compound, system, theory, remark, result
a-InGaZnO₄, "Ga atom (neighbours O at 1.82, 1.84, 1.84 and 1.90 Å; nearest metal In at 3.01 Å; 2.5 Å from the defect) at interstitial H (charge +1; as a hydroxyl; nearest metals Ga at 2.5 Å, Zn at 2.5 Å, Zn at 2.7 Å, Ga at 2.8 Å and Ga at 3.0 Å)", r²SCAN, such values missed their lab check; a learned potential made the glass; includes a lasting rearrangement of the glass, quadrupole coupling C_Q of ⁷¹Ga 9.7 MHz; field-gradient asymmetry η 0.40
a-InGaO (In:Ga = 1:1), "Ga atom (bonded to 5 O; 2.04 Å from the defect) at an O vacancy (charge +2; the missing O was bonded to 3 In and 1 Ga; nearest metals Ga at 2.0 Å, In at 2.3 Å, In at 2.5 Å, In at 2.7 Å and In at 3.3 Å)", HSE06 on r2SCAN geometries, such values missed their lab check; a learned potential made the glass, quadrupole coupling C_Q of ⁷¹Ga -24.8 MHz
a-InGaZnO (In:Ga:Zn = 2:2:1), "Ga atom (bonded to 4 O at 1.87 to 1.90 Å), quenched sample no. 2, free of defects", r²SCAN, such values missed their lab check; a learned potential made the glass, quadrupole coupling C_Q of ⁷¹Ga -16.5 MHz; field-gradient asymmetry η 0.33
a-Ga₂O₃, "Ga atom (bonded to 5 O; 3.89 Å from the defect) at interstitial H (charge -1; as a hydroxyl; nearest metals Ga at 2.4 Å, Ga at 2.4 Å, Ga at 2.8 Å, Ga at 3.0 Å and Ga at 3.3 Å)", r²SCAN, "such values missed their lab check; a learned potential made the glass; metals trap two of the electrons, and in HSE06 such forms are almost never as stable as charge +1; includes a lasting rearrangement of the glass", quadrupole coupling C_Q of ⁷¹Ga -7.0 MHz; field-gradient asymmetry η 0.76